YMgCu4 (F-43m), dilute Sn solute by r²SCAN (remark: it replaces Mg; with a chemical potential of -0.33 eV for the replaced atom) → E_sol relative to the pure solute element -0.73 eV
BaMo6S8 (R-3), dilute Mn solute by r²SCAN (remark: it replaces Ba; with a chemical potential of -4.17 eV for the replaced atom) → E_sol relative to the pure solute element -0.01 eV
hexagonal EuCdPb (P63mc), single aluminum impurity atom by r²SCAN (remark: it replaces Pb; with a chemical potential of -0.78 eV for the replaced atom) → E_sol relative to the pure solute element -0.31 eV
Ti3SiC2 (P63/mmc), dilute Co solute by r²SCAN (remark: it replaces Si; with a chemical potential of -0.65 eV for the replaced atom) → E_sol relative to the pure solute element 0.73 eV
cubic Ag (Fm-3m), single titanium impurity atom by r²SCAN (remark: it replaces Ag) → E_sol relative to the pure solute element 0.63 eV, solution energy referenced to the solute chemical potential at saturation 0.74 eV, volume difference relative to the pure host 0.3 Å³ per solute atom, magnetic moment m of the solute 1.3 μB, strongest solute–vacancy binding energy among neighboring sites -0.10 eV
tetragonal Sr2CuMnO3S (P4/nmm), single silicon impurity atom by r²SCAN (remark: it replaces Mn; with a chemical potential of -2.03 eV for the replaced atom) → E_sol relative to the pure solute element -4.25 eV
C49 ZrSi2, single molybdenum impurity atom by r²SCAN (remark: it replaces Zr; with a chemical potential of -1.97 eV for the replaced atom) → E_sol relative to the pure solute element 0.31 eV
tetragonal ErCu4Al8 (I4/mmm), single silicon impurity atom by r²SCAN (remark: it replaces Al; with a chemical potential of -0.06 eV for the replaced atom) → E_sol relative to the pure solute element 0.80 eV
pyrite-type PtBi2 (Pa-3), single manganese impurity atom by r2SCAN+rVV10 (remark: it replaces Pt; with a chemical potential of -0.8 eV for the replaced atom) → E_sol relative to the pure solute element 0.39 eV
Hf (P6/mmm), dilute Sc solute by r²SCAN (remark: it replaces Hf) → E_sol relative to the pure solute element 0.06 eV, volume difference relative to the pure host 0.7 Å³ per solute atom
D019 WCo3 (P63/mmc), single copper impurity atom by r²SCAN (remark: it replaces Co; with a chemical potential of 0.0 eV for the replaced atom) → E_sol relative to the pure solute element 0.40 eV
V8C7 (P4332), dilute O solute on C's site by r²SCAN (remark: with a chemical potential of 0.0 eV for the replaced atom) → E_sol relative to the pure solute element -2.42 eV
orthorhombic TiNiSi (Pnma), single tin impurity atom by r²SCAN (remark: it replaces Si; with a chemical potential of -1.8 eV for the replaced atom) → E_sol relative to the pure solute element 0.33 eV
hexagonal Ca5Ir3O12 (P-62m), single copper impurity atom by r²SCAN (remark: it replaces Ir; with a chemical potential of -1.1 eV for the replaced atom) → E_sol relative to the pure solute element 0.01 eV
fct CoPt, single nickel impurity atom by r²SCAN (remark: it replaces Co; with a chemical potential of -0.1 eV for the replaced atom) → E_sol relative to the pure solute element -0.17 eV
ErCd3 (Cmcm), dilute Ni solute by r²SCAN (remark: it replaces Cd; with a chemical potential of -0.17 eV for the replaced atom) → E_sol relative to the pure solute element 0.48 eV
Ta4C3N (Pm-3m), dilute Rh solute by r²SCAN (remark: it replaces Ta; with a chemical potential of -1.38 eV for the replaced atom) → E_sol relative to the pure solute element 1.78 eV
Bi8Se9 (R-3m), dilute F solute on Se's site by r2SCAN+rVV10 (remark: with a chemical potential of -0.73 eV for the replaced atom) → E_sol relative to the pure solute element -2.31 eV
orthorhombic NiGe (Pnma), single tantalum impurity atom by r²SCAN (remark: it replaces Ni; with a chemical potential of -0.53 eV for the replaced atom) → E_sol relative to the pure solute element 1.05 eV
monoclinic NiPdSi2 (P21/m), single antimony impurity atom by r²SCAN (remark: it replaces Si; with a chemical potential of -0.09 eV for the replaced atom) → E_sol relative to the pure solute element 0.95 eV
ThSi2-type YSi2 (I41/amd), dilute Pt solute by r²SCAN (remark: it replaces Si; with a chemical potential of 0.0 eV for the replaced atom) → E_sol relative to the pure solute element -3.41 eV
hexagonal Y7Rh3 (P63mc), single aluminum impurity atom by r²SCAN (remark: it replaces Y; with a chemical potential of -0.11 eV for the replaced atom) → E_sol relative to the pure solute element -0.24 eV
purple gold (AuAl2), single manganese impurity atom by r²SCAN (remark: it replaces Al; with a chemical potential of -0.63 eV for the replaced atom) → E_sol relative to the pure solute element -0.02 eV
Cr3Si-type Mo3Al, single copper impurity atom by r²SCAN (remark: it replaces Al; with a chemical potential of -1.03 eV for the replaced atom) → E_sol relative to the pure solute element 0.51 eV